First-principles data

compound	case	functional	remark	result
NH2 adsorbed on Mo(110) precovered with 1.8 CH2CHCH2 per nm²	1.12 nm² cell	rev-vdW-DF2	this method missed its lab check on clean surfaces	formation energy relative to NH$_{3}$(g) and H$_{2}$(g) -1.21 eV; shift in adsorption energy vs. the clean surface (positive if weaker) 0.03 eV
Si-terminated C49-TiSi$_{2}$(021) slab (cell edges a < c < b) with adsorbed SiHCH$_{3}$	-	r2SCAN+rVV10//rev-vdW-DF2	the same calculation in rev-vdW-DF2 missed its lab check	formation energy (gas-phase references: CH$_{4}$, SiH$_{4}$, H$_{2}$) -0.57 eV
Al[CH$_{3}$CH(CH$_{2}$)CH$_{3}$]2 adsorbate on CoAl(110) with mixed Al/Co termination	-	rev-vdW-DF2	this method missed its lab check	reaction energy of formation from solid aluminum, gaseous CH$_{4}$ and gaseous H$_{2}$ 3.16 eV
(O$_{2}$)_i in a-GaZnO (Ga:Zn = 1:1)	void-adjacent site where it sits as triplet O$_{2}$ in charge state 0, neither O bonded to a metal, E$_{F}$ at the CBM, relative to O$_{2}$ gas	HSE	a learned potential made the glass; not checked against measurements, and a related check on crystals missed; without dispersion; one site in one model	E^f (q = 0) 1.16 eV; E^f (q = -1) 0.31 eV; E^f (q = -2) -0.38 eV
CoH(PF$_{3}$)/Co(0001)	-	RPBE//rev-vdW-DF2	the same calculation in rev-vdW-DF2 missed its lab check; a ligand is bound by another atom than usual; some starts fell apart, so it may be short-lived	ΔE$_{f}$ [Co(s), HF(g), PH$_{3}$(g), H$_{2}$(g) reference] -0.97 eV
NH$_{2}$N/Ru(10$\bar{1}$1)	-	optB88-vdW//rev-vdW-DF2	the same calculation in rev-vdW-DF2 missed its lab check	formation energy relative to NH$_{3}$(g) and H$_{2}$(g) 0.44 eV
adsorbed CH$_{3}$N(CH$_{3}$)CH$_{2}$CHN(CH$_{3}$)CH$_{3}$ on Si-terminated NiSi$_{2}$(111)	-	RPBE//rev-vdW-DF2	the same calculation in rev-vdW-DF2 missed its lab check	formation energy (gas-phase references: CH$_{4}$, NH$_{3}$, H$_{2}$) 7.64 eV
O vacancy in the interfacial region of orthorhombic Hf$_{0.5}$Zr$_{0.5}$O$_{2}$(100) on amorphous SiO$_{2}$	3.0 Å into the orthorhombic Hf0.5Zr0.5O2 from interface 2, at a site bonded to 2 Hf + 1 Zr, Fermi level at the VBM of orthorhombic Hf0.5Zr0.5O2, against O2 molecules	HISS	one site in one model; not converged with the cell's size; not checked against measurements	defect formation energy E$_{f}$ for q = 0 6.55 eV
NH$_{2}$N/Ir(111)	-	rev-vdW-DF2	this method missed its lab check	formation energy relative to NH$_{3}$(g) and H$_{2}$(g) 1.05 eV
SiFI2/t-MoSi2(112) (Si-terminated)	-	optB88-vdW//rev-vdW-DF2	the same calculation in rev-vdW-DF2 missed its lab check	formation energy referenced to gas-phase HF, SiH$_{4}$, HI and H$_{2}$ -3.97 eV
N on O's site in amorphous In-Zn oxide (In:Zn = 2:1)	at an O site originally bonded to Zn at 1.90 Å, In at 2.05 Å, In at 2.08 Å, Fermi level at the conduction band minimum, against ½N2 and ½O2	r²SCAN	a learned potential made the glass; not checked against measurements, and a related check on crystals missed; one site in one model; includes a lasting rearrangement of the glass	E^f (q = -1) 3.97 eV
N on O's site in amorphous In-Ga-Zn oxide (In:Ga:Zn = 3:1:2)	at an O site originally bonded to Ga at 1.88 Å, Zn at 2.01 Å, In at 2.10 Å, In at 2.16 Å, Fermi level at the conduction band minimum, against ½N2 and ½O2	HSE06 (relaxed in HSE06)	a learned potential made the glass; not checked against measurements, and a related check on crystals missed; one site in one model; may include the glass's own relaxation	E^f (q = +1) 4.46 eV; E^f (q = 0) 4.70 eV; E^f (q = -1) 3.55 eV
silicon monovacancy near the interface of HfO$_{2}$ with the (001) face of silicon	1.7 Å into the Si from interface 1, the upper (001) face of Si against HfO2, at a site bonded to 4 Si, Fermi level at the VBM of Si, against Si	r²SCAN	one site in one model; the carrier is trapped on other atoms nearby; not checked against measurements	defect formation energy E$_{f}$ for q = -2 4.75 eV
O interstitial in amorphous Ga-Zn-O (Ga:Zn = 1:5)	at a site where it rests at charge 0 as a peroxide ion, with O bonded to Zn at 1.97 Å, Zn at 2.26 Å, Zn at 2.31 Å, Zn at 2.35 Å, and O bonded to Zn at 2.01 Å, Zn at 2.16 Å, Fermi level at the conduction band minimum, against ½O2	r²SCAN	a learned potential made the glass; not checked against measurements, and a related check on crystals missed; one site in one model	E^f (q = 0) 0.43 eV; E^f (q = -2) -1.18 eV
F on O's site in amorphous In-Ga-Zn oxide (In:Ga:Zn = 1:1:2)	at an O site originally bonded to Zn at 1.97 Å, In at 2.12 Å, In at 2.17 Å, In at 2.30 Å, Fermi level at the conduction band minimum, against ½F2 and ½O2	HISS	a learned potential made the glass; not checked against measurements; one site in one model; includes a lasting rearrangement of the glass	E^f (q = -1) -0.39 eV
Cl at an interstitial site in amorphous In-Ga-Zn oxide (In:Ga:Zn = 10:1:1 at. ratio)	at a site where it rests at charge -1 as a chloride ion, with Cl bonded to In at 2.65 Å, In at 2.69 Å, In at 2.99 Å, In at 3.00 Å, Fermi level at the conduction band minimum, against ½Cl2	DD-PBE0	a learned potential made the glass; not checked against measurements; one site in one model	E^f (q = -1) -0.88 eV
(O$_{2}$)_i in a-InZnO (In:Zn = 1:3)	at a site beside a void where it rests at charge 0 as a triplet O2 molecule, with O bonded to Zn at 2.36 Å, and O bonded to Zn at 2.31 Å, Fermi level at the conduction band minimum, against O2 gas	HSE	a learned potential made the glass; not checked against measurements, and a related check on crystals missed; without dispersion; one site in one model	E^f (q = -1) 1.49 eV; E^f (q = -2) 0.93 eV
Mo(HN(CH3)2)(N(CH3)2)2(NH) adsorbed on Mo/N-terminated β-Mo2N(001)	-	r2SCAN+rVV10//rev-vdW-DF2	the same calculation in rev-vdW-DF2 missed its lab check	ΔE$_{f}$ [Mo(s), CH$_{4}$(g), NH$_{3}$(g), H$_{2}$(g) reference] 2.47 eV
W(C$_{2}$H$_{4}$)Cl$_{4}$/W(110)	-	r2SCAN+rVV10//rev-vdW-DF2	the same calculation in rev-vdW-DF2 missed its lab check; some starts fell apart, so it may be short-lived	ΔE$_{f}$ [W(s), CH$_{4}$(g), HCl(g), H$_{2}$(g) reference] -4.81 eV
Al(N(CH$_{3}$)$_{2}$)2 on Al-terminated Al$_{3}$Ta(110)	-	rev-vdW-DF2	this method missed its lab check	ΔE$_{f}$ [Al(s), CH$_{4}$(g), NH$_{3}$(g), H$_{2}$(g) reference] 1.33 eV
CH3CH2CH2C adsorbed on Rh(111)	-	rev-vdW-DF2	this method missed its lab check	formation energy relative to CH$_{4}$(g) and H$_{2}$(g) 1.93 eV
Al(Me-amd)(C2H5) adsorbed on Al-terminated RuAl(100)	Me-amd: N,N'-dimethylacetamidinate	r2SCAN+rVV10//rev-vdW-DF2	the same calculation in rev-vdW-DF2 missed its lab check	ΔE$_{f}$ [Al(s), CH$_{4}$(g), NH$_{3}$(g), H$_{2}$(g) reference] 4.44 eV
O interstitial in amorphous In-Ga-O (In:Ga = 1:5)	at a site where it rests at charge 0 as a peroxide ion, with O bonded to Ga at 1.97 Å, Ga at 2.01 Å, and O bonded to Ga at 1.95 Å, In at 2.23 Å, Fermi level at the conduction band minimum, against ½O2	HSE06 (relaxed in HSE06)	a learned potential made the glass; not checked against measurements, and a related check on crystals missed; one site in one model	E^f (q = 0) 0.90 eV; E^f (q = -1) 0.34 eV; E^f (q = -2) -1.29 eV
interstitial H near the interface of amorphous HfO2 on amorphous InGaZnO4	3.3 Å into the amorphous HfO2 from interface 2, bonded to 1 O at charge +1, bonded to 1 Hf + 1 In at charge -1, Fermi level at the VBM of amorphous InGaZnO4, against H2 molecules	HSE	one site in one model; its depth differs with its charge; not checked against measurements	defect formation energy E$_{f}$ for q = -1 4.25 eV
F at an interstitial site in amorphous In-Ga-Zn oxide (In:Ga:Zn = 4:1:1 at. ratio)	site where it relaxes to a fluoride ion in charge state -1, F coordinated to two In atoms at 2.19 and 2.25 Å, E$_{F}$ at the CBM, relative to ½F$_{2}$	HISS	a learned potential made the glass; not checked against measurements; one site in one model; includes a lasting rearrangement of the glass	E^f (q = -1) -3.56 eV
F on O's site in amorphous InGaZnO4 (cooled at 3 K/ps)	at an O site originally bonded to Ga at 1.90 Å, Zn at 1.92 Å, Zn at 2.01 Å, In at 2.30 Å, Fermi level at the conduction band minimum, against ½F2 and ½O2	HISS	a learned potential made the glass; not checked against measurements; one site in one model	E^f (q = +1) -0.17 eV
fluorine interstitial in a-In$_{2}$O$_{3}$	site occupied as fluoride at defect charge -1, In cations 2.13, 2.24 and 2.63 Å from F, electron chemical potential at the CBM, ½F$_{2}$ reference state	DD-PBE0	a learned potential made the glass; not checked against measurements; one site in one model	E^f (q = -1) -3.51 eV
SiCl adsorbed on Si-terminated CoSi$_{2}$(111) with 16.1 × 10¹⁴ atoms/cm² of predeposited Si	surface cell area 1.12 nm²	r2SCAN+rVV10//rev-vdW-DF2	the same calculation in rev-vdW-DF2 missed its lab check on clean surfaces	formation energy (gas-phase references: SiH$_{4}$, HCl, H$_{2}$) -1.00 eV; shift in adsorption energy vs. the clean surface (positive if weaker) 0.79 eV
CHCHCHCHCHO/Ni(111)	-	optB88-vdW//rev-vdW-DF2	the same calculation in rev-vdW-DF2 missed its lab check	formation energy (gas-phase references: CH$_{4}$, H$_{2}$O, H$_{2}$) 5.00 eV
SiHCl2 adsorbed on Ni/Si-terminated NiSi(111) precovered with 2.6 Si per nm²	1.16 nm² cell	rev-vdW-DF2	this method missed its lab check on clean surfaces	formation energy (gas-phase references: HCl, SiH$_{4}$, H$_{2}$) -2.34 eV; shift in adsorption energy vs. the clean surface (positive if weaker) 0.31 eV
substitutional N at the O site in a-InGaZnO with In:Ga:Zn = 3:1:1	on O site, pre-defect bond distances 2.07 Å to Zn and 2.12/2.16/2.22 Å to In, E$_{C}$ − E$_{F}$ = 0, w.r.t. ½N$_{2}$ and ½O$_{2}$	DD-PBE0	a learned potential made the glass; not checked against measurements, and a related check on crystals missed; one site in one model	E^f (q = +1) 6.00 eV; E^f (q = -1) 3.65 eV
substitutional F at the O site in a-InGaZnO with In:Ga:Zn = 1:3:6	mean over sites, E$_{F}$ = E$_{c}$, versus ½F$_{2}$ and ½O$_{2}$	r²SCAN	a learned potential made the glass; not checked against measurements; some of its traps are shallow in r2SCAN, and may ionise in a larger cell	E^f (q = -1) 0.65 eV